Simulation summary

According to rev-vdW-DF2, the reaction Ru(CH2CHCHCH2)(PhEt)* → Ru(PhEt)* + CH2CHCHCH2* on Ru(10-11) (PhEt: ethylbenzene) (remark: the barrier may be far too high, as the path may not begin at the reactant's lowest pose; the saddle is mainly another motion than the bond's breaking) has a Ru-C distance in the transition state (breaking bond) of 2.38 Å, a magnitude of the transition state's imaginary frequency (rigid slab) of 88 cm-1, a net Bader charge on the adsorbate in the transition state of -0.75 e and a zero-point correction to the forward barrier of -0.04 eV.